formula & space group & system & method & remark & result \\
\hline
CuZrSiAs & #129 & cell and coordinates from the r²SCAN meta-GGA & r²SCAN + Boltzmann transport with a constant relaxation time & this method missed its lab check on Hall coefficients for a constant mean free path; a component's sign depends on the scattering that is assumed; so anisotropic that a polycrystal's value can lie far from the mean & ordinary weak-field Hall coefficient at 295 K (negative if electron-like) (field along a) -5.74 ×10⁻¹⁰ m³/C; ordinary weak-field Hall coefficient at 295 K (negative if electron-like) (field along c) 3.85 ×10⁻¹⁰ m³/C; ordinary weak-field Hall coefficient at 295 K (negative if electron-like) (averaged over directions) -2.54 ×10⁻¹⁰ m³/C \\
(001)-oriented SrRuO3/P4mm-BaTiO3/SrRuO3 heterostructure with SrO-terminated electrodes under short-circuit boundary conditions & - & 17 cation planes thick, ending in TiO2, cubic perovskite SrRuO3 strained to fit the film, abrupt single-domain model, with Zr in place of all the outermost cations at its top interface, polarized away from the top interface, planes counted from the interface that the polarization points away from & r²SCAN+rVV10 & not checked against measurements & mean cation Bader charge in cation plane 13 2.30 e; mean cation Bader charge in cation plane 14 1.56 e; mean cation Bader charge in cation plane 15 2.30 e; mean cation Bader charge in cation plane 16 1.56 e; mean cation Bader charge in cation plane 17 2.29 e \\
CH2CHCH* + O* → CH2CCH* + OH* on Cu(111) & - & - & harmonic transition-state theory on r²SCAN+rVV10//rev-vdW-DF2 & the same calculation in rev-vdW-DF2 missed its lab check on barriers & log10 of the forward rate constant in s⁻¹ (200 °C, per site at unit coverages) 1.2; log10 of the forward rate constant in s⁻¹ (300 °C, per site at unit coverages) 3.4; log10 of the forward rate constant in s⁻¹ (400 °C, per site at unit coverages) 4.9; log10 of the backward rate constant in s⁻¹ (300 °C, per site at unit coverages) 0.3 \\
a-SiO2 with a Si-CH3 coverage of 4.1 nm⁻² & - & reaction MoOCl4 → MoOCl3* + Cl* (opening one of the surface's Si-O bonds), slab cell with a surface area of 1.45 nm² & r²SCAN+rVV10 & may include the release of crowding strain; one patch of a glass that a learned potential made; the slab may have a lower form & length of the new Mo-O bond in the product 1.85 Å; length of the new Cl-Si bond in the product 2.05 Å \\
4H-SiC (11-20) surface with the remaining sites H-covered & - & reaction SiH2Cl2(g) → SiHCl2* + H* (dissociative adsorption; SiHCl2 goes to the C atom and H to the Si atom) at two bonded surface atoms (bare Si and bare C), lateral cell area of 1.07 nm² & RPBE//r²SCAN+rVV10 & r2SCAN+rVV10 missed its lab check on barriers & activation barrier (from the adsorbed state) 0.23 eV; transition-state energy (relative to the separated reactants) 0.44 eV; reverse barrier 1.77 eV; overall barrier (largest rise from any state to a later one) 0.44 eV \\
clean Ta(110) & - & ordered monolayer of the phosphonic acid C8H19O3P (R-PO(OH)2 → RPO3H* + ½ H2, R = octyl) & optB88-vdW on rev-vdW-DF2 geometries & this kind of calculation missed its lab check & packing density with the lowest energy per molecule (out of 3.72, 4.35 and 5.21) 4.35 molecules/nm² \\
(Ga, Ta) co-doped rutile TiO2 with 1 Ga and 1 Ta on Ti sites in 8 formula units & - & energetically most favorable arrangement found, stress-free monoclinic cell (Cm), referred to ideal rutile axes with a ≤ b & r²SCAN+rVV10 & not checked against measurements; undoped rutile TiO2 comes out much too soft; includes local shifts around the defects & mean polar displacement of Ti along a 0.020 Å; mean polar displacement of Ti along b 0.020 Å; mean polar displacement of Ti along c 0.029 Å \\
gas-phase reaction CH3N(CH3)CH2C(CH3)O → CH3N(CH2)CH3 + CH3CO & - & - & a collision-limit estimate on ωB97M(2)//PBE0-D3(BJ) with Lindemann falloff & not checked against measurements & log10 of an upper bound on the rate constant in s⁻¹ (300 °C, in 100 Pa of N2) -8.3 \\
isolated neutral C–Co atom pair & - & lowest state identified, atoms colliding head-on, vs. initial relative kinetic energy & scalar-relativistic MP2 & not checked against measurements & distance of closest approach (at 30 eV) 0.862 Å; distance of closest approach (at 100 eV) 0.685 Å; distance of closest approach (at 300 eV) 0.521 Å; distance of closest approach (at 1000 eV) 0.338 Å; distance of closest approach (at 3000 eV) 0.2097 Å \\
SiH2CH2⁻ + H dissociation channel of electron attachment to an isolated CH2SiH3 molecule & - & parent molecule: silylmethyl radical & r²SCAN-D4//ωB97X-D3(BJ) & not checked against measurements & thermochemical threshold energy at 0 K 2.19 eV \\
one Na atom on free-standing monolayer 1H-TaS2 with O in place of one S of the upper face & - & at the transition state for passing through & rev-vdW-DF2 & - & shortest Na-Ta distance 3.15 Å; deformation energy of the sheet 4.87 eV \\
amorphous oxide of In and Ga in the atomic ratio 1:1 & - & In atom (bonded to 6 O; 3.92 Å from the defect) at interstitial H (charge -1; as H on metal; nearest metals In at 1.8 Å, Ga at 2.1 Å, In at 2.3 Å, Ga at 3.3 Å and In at 3.4 Å) & r²SCAN & such values missed their lab check, which had only other elements; a learned potential made the glass; usually not the lowest form at this charge & quadrupole coupling C_Q of ¹¹⁵In -222 MHz; field-gradient asymmetry η 0.58 \\
a Si dangling bond (backed by two Si and one O) near the interface of HfO2/SiO2 on Si(001) & - & 0.5 Å into the Si from interface 4, the lower (001) face of Si against SiO2, total charge 0, reaction: Si-F → bare Si + F in a nearby bond & HISS & one path at one site in one model; the bonds that change differ from those named; not checked against measurements & forward barrier 2.96 eV; reverse barrier 0.80 eV; reaction energy (final less initial state) 2.15 eV \\
product complex of the gas-phase protolysis Co(tmeda)Cl2 + HI → Co(tmeda)ClI + HCl & - & quartet; tmeda: tetramethylethylenediamine & ωB97X-D3(BJ) & - & H-Cl distance (bond that the reaction forms) 1.31 Å; H-Cl Mayer bond order (bond that the reaction forms) 0.87 \\
reaction HI* → H* + I* on Al/Ni-terminated NiAl(110) precovered with 10.7 O per nm² & - & lateral cell area: 0.94 nm² & optB88-vdW//rev-vdW-DF2 & not checked against measurements; the surface itself rearranges; an adsorbed state may be short-lived & reaction energy (each species adsorbed separately) -1.25 eV \\
Al on B's site in free-standing monolayer h-BN & - & - & HSE06 & such values missed their lab check & transition level above valence band (0/-1) 4.69 eV; transition level relative to the vacuum level (0/-1) -1.88 eV \\
non-crystalline HfO2 layer over a non-crystalline SiO2 underlayer & - & Hf atom (bonded to 7 O at 2.06 to 2.33 Å; 3.3 Å into the amorphous HfO2 from the interface) in a stack & PBEsol ΔSCF on HSE06 geometries & atoms' shifts narrowly missed their lab check; one small model of the interface; the frozen core made Hf's shifts 21% too large in test molecules & core-level Hf 4f binding-energy shift (relative to the mean line inside the amorphous HfO2) 0.21 eV; initial-state part of the Hf 4f shift (relative to the mean line inside the amorphous HfO2) 0.21 eV; final-state (screening) part of the Hf 4f shift (relative to the mean line inside the amorphous HfO2) 0.00 eV \\
gaseous InCl(NEtMe) & - & name: chloro(ethylmethylamido)indium & binary-encounter-Bethe (BEB) theory on Hartree-Fock orbitals with an ωB97M-V threshold & not checked against measurements & total electron-impact ionization cross section at 70 eV 17.4 Å²; total electron-impact ionization cross section at 100 eV 16.9 Å²; total electron-impact ionization cross section at 200 eV 13.5 Å²; total electron-impact ionization cross section at 500 eV 8.05 Å²; total electron-impact ionization cross section at 1000 eV 4.92 Å² \\
electron-impact fragmentation of MoO2ClBr gas into the cation MoO2Cl⁺ and the atomic anion Br⁻ & - & - & PBE0-D3(BJ)//ωB97X-D3(BJ) & not checked against measurements & thermochemical threshold energy at 0 K 9.70 eV \\
gaseous TiCl2(OMe)2⁻ & - & doublet, anion of: dichlorodimethoxotitanium & ωB97X-D3(BJ) & - & zero-point energy 2.299 eV \\
LuSi & #63 & Lu_Si–Si_i defect pair, most stable configuration found & r²SCAN & - & relaxation volume (96-site supercell) 36.0 Å³; Bader charge of the antisite Lu atom 0.65 e; Bader charge of the interstitial Si atom -1.34 e \\
gas-phase dissociative ionization e⁻ + Te(SiMe3)2 → Te(SiMe3)⁺ + SiMe3 + 2 e⁻ & - & - & B2GP-PLYP-D3(BJ)//ωB97X-D3(BJ) & not checked against measurements & thermochemical threshold energy at 0 K 10.87 eV \\
reaction TiCpCl3* + Al(CH3)3* → Al(CH3)3Cl* + TiCpCl2* on Al-terminated Al3Ti(110) & - & - & optB88-vdW//rev-vdW-DF2 & the same calculation in rev-vdW-DF2 missed its lab check; only an estimate, as no saddle converged & activation barrier from the separately adsorbed reactants 0.65 eV \\
TiO2:Al (rutile, 2 Al_Ti + 1 V_O in 8 f.u.) & - & lowest-energy configuration found, (101) film strained 50% of the way to the IrO2 lattice, space group P1, ideal rutile axes & LDA & not checked against measurements & lattice constant a 4.532 Å; lattice constant b 4.472 Å; lattice constant c 2.930 Å; volume per formula unit 29.68 Å³; largest deviation of a cell angle from 90° 1.7 degrees \\